Within r²SCAN, Re segregant at the Σ3 (111)[1-10] STGB in bcc Mo (1 solute atom per 0.69 nm²) (remark: not checked against measurements) is found to have an energy change on moving the solute from a substitutional site in bulk Mo to its most stable site on either fracture surface of -0.27 eV.